Computed values

Calculations on CCHCH2O adsorbed on Pt(111) with rev-vdW-DF2 yield a shortest adsorbate-to-substrate C–Pt bond distance of 1.97 Å, a shortest adsorbate-to-substrate O–Pt bond distance of 2.01 Å, a longest C-C bond length in the adsorbate of 1.52 Å, a r_max(C–H), adsorbate-internal bonds of 1.11 Å and a length of the C–O bond in the adsorbed state of 1.40 Å. With LAK ΔSCF on r²SCAN geometries, we obtain for a metal with a share of the trapped electrons at interstitial H (charge -1; with two electrons trapped on metals) in amorphous gallium zinc oxide with an atomic Ga:Zn ratio of 1:2 (remark: not checked against measurements; a learned potential made the glass; without the cell's charged background, about 0.2 eV higher per unit of positive charge; some sites may ionize in a larger cell; some sites include a lasting rearrangement of the glass; most sites are probably less stable than at charge +1) a mean Ga 2p core-level binding-energy shift over 5 Ga sites (relative to the Ga mean in the defect-free film) of -0.95 eV, a ΔEB(Ga 2p) relative to the Ga average in the defect-free film (minimum of 5 Ga sites) of -1.29 eV, a maximum ΔEB(Ga 2p) over 5 Ga-occupied sites, referenced to the mean for Ga in the defect-free film of -0.63 eV, a mean Zn 2p core-level binding-energy shift over 9 Zn sites (relative to the Zn mean in the defect-free film) of -0.19 eV, a ΔEB(Zn 2p) relative to the Zn average in the defect-free film (minimum of 9 Zn sites) of -0.48 eV and a maximum ΔEB(Zn 2p) over 9 Zn-occupied sites, referenced to the mean for Zn in the defect-free film of 0.21 eV. With PBEsol + transition-state theory with r²SCAN vibrations, we obtain for a vacant titanium site (Va_Ti) in Al2Ti intermetallic (Cmmm) (a < b setting) (remark: the same calculation in r2SCAN missed its lab check on diffusion in compounds; a lower path may exist) a log10 Dd ∥ c (defect diffusivity in cm²/s, T = 300 °C) of -27.5. With r2SCAN, we obtain for zinc at a substitutional site adjacent to a lattice vacancy (Zn_Si–Va_Si) in diamond cubic Si (Fd-3m) (spin-polarized, total moment 0 μB at charge state 0 and 1 μB at charge state -1) (remark: it has rearranged away from the named sites; this method missed its lab check) a (0/1−) level relative to the valence band maximum of 0.51 eV and a (0/1−) level's depth below the conduction band minimum of 0.26 eV. Calculations on Mn diffusion in bulk Cu with RPBE (remark: the same calculation in r2SCAN missed its lab check) yield a substitutional manganese energy relative to the most stable manganese state there of 0.00 eV and an energy of the Mn–vacancy pair on the Cu lattice sites above the Mn ground-state configuration there of 1.00 eV. With rev-vdW-DF2//r²SCAN+rVV10, we obtain for SiHMe3 adsorbed on hydroxylated anatase TiO2(001), with 4.7 terminal OH per nm² (molecularly adsorbed at 0.78 per nm²) (remark: not checked against measurements; the real surface's reconstruction is left out) an adsorbate binding energy Eb (more negative = stronger binding) of -0.39 eV. With r²SCAN + harmonic transition-state theory, we obtain for a regular Al–O bond near the a-Al2O3/bixbyite In2O3(001) interface (0.4 Å into the amorphous Al2O3 from interface 1, total charge 0, reaction: Al-O + H2 → Al-H + H-O) (remark: one path at one site in one model; the bonds that change differ from those named; only H's modes are counted, with one too many at the saddle; no tunnelling; not checked against measurements) a forward kinetic isotope effect, kH/kD, at 125 °C of 1.5 and a forward kinetic isotope effect, kH/kD, at 400 °C of 1.4. Calculations on a wurtzite Al0.67Sc0.33N(0001) capacitor with short-circuited Al(111) electrodes (8 cation layers thick, ordered alloy with minority cations in zigzag chains, fcc Al strained to match the film, abrupt interfaces, single domain) with r²SCAN+rVV10 (remark: not checked against measurements; an electrode reconstructed) yield a fraction of the bulk out-of-plane polarization retained at the center of the film of 101 %. Calculations on a vacant gallium site adjacent to fluorine in an interstitial position (Va_Ga–F_i) in wurtzite GaN (P63mc) (ground-state configuration in each charge state) with HSE06 (remark: not checked against measurements) yield a relaxation volume ΔV_rel of the -2 charge state, Fermi energy at the valence band edge of 8.6 Å³, a relaxation volume for q = -2, EF at the CBM of -3.6 Å³, a change in formation energy per unit tensile biaxial strain in the (001) plane for charge state -2 with the Fermi level at the valence band maximum of -147 meV/%, a strain derivative of the defect formation energy for uniaxial stress along [100] (tensile strain positive), charge state -2, EF at the VBM, minimum over defect orientations of -61 meV/% and a maximum strain derivative of the defect formation energy over orientations, uniaxial tension along [100], charge state -2, Fermi level at the VBM of -28 meV/%. Calculations on Mo on Ru's site in Ru (P63/mmc) with r2SCAN yield a q_Bader(Mo) of 0.85 e, a μ(Mo) of 0.0 μB, a defect relaxation volume of 1.9 Å³ and a minimum Mo-Ru distance of 2.65 Å. With PBE0-D3(BJ)//ωB97X-D3(BJ), we obtain for cleavage of the SO–Br bond in gas-phase SOBr (remark: not checked against measurements) a ΔE_diss(0 K) of 1.91 eV. With rev-vdW-DF2 on r²SCAN+rVV10 geometries, we obtain for a single Pd atom on unsupported pristine single-layer graphene at 6% equibiaxial tensile strain (remark: the same calculation in r2SCAN+rVV10 missed its lab check) a −ΔE_ads at the most stable site, relative to the free atom of 1.69 eV and a relative energy of the permeation transition state (reference: isolated atom) of 3.97 eV. With r²SCAN+rVV10//rev-vdW-DF2, we obtain for TiCl2* + H* → TiCl* + HCl* on the Si-terminated C49-TiSi2(021) surface (lattice parameters a < c < b) (remark: this method puts whole depositions too far uphill) a ΔE_rxn (species adsorbed separately) of 1.47 eV. Calculations on a suspended 1.5 nm diameter [110]-oriented nanowire of PtAl intermetallic (P213) (84 atoms/cell, cell formula Al42Pt42) with r2SCAN (remark: magnetic here, unlike the bulk, perhaps spuriously) yield a mean bond-length relaxation (d_relaxed − d_ideal)/d_ideal from the ideal cut of -0.9 % and a max. NW cross-sectional width (nucleus to nucleus) of 13.9 Å. With harmonic transition-state theory on r²SCAN+rVV10//rev-vdW-DF2, we obtain for the reaction Rh(hfac)(CO)2* + O* → Rh(CF3C(O)CC(CF3)O)(CO)2* + OH* on Rh(211) (hfac: hexafluoroacetylacetonate) (remark: the same calculation in rev-vdW-DF2 missed its lab check on barriers; the slab's lower magnetic state isn't used) a log10(kf/s⁻¹) at 200 °C, per site at unit coverages of -7.7, a log10(kf/s⁻¹) at 300 °C, per site at unit coverages of -4.4, a log10(kf/s⁻¹) at 400 °C, per site at unit coverages of -2.0 and a log₁₀(k_−1/s⁻¹), reverse step, per site with θ = 1 for each reacting adsorbate, T = 300 °C of -6.4. Calculations on a Ga vacancy near the interface of Al2O3 on GaN(0001) (in GaN, 4.2 Å from interface 2 (GaN (000-1), N face, against Al2O3), 4 N neighbours) with HSE06 (remark: one site in one model; the defect moves or rebonds away from this site; this method missed its lab check) yield a Fermi-contact term A_iso for N-14, atom of highest spin density, q = +2 of 52.9 MHz.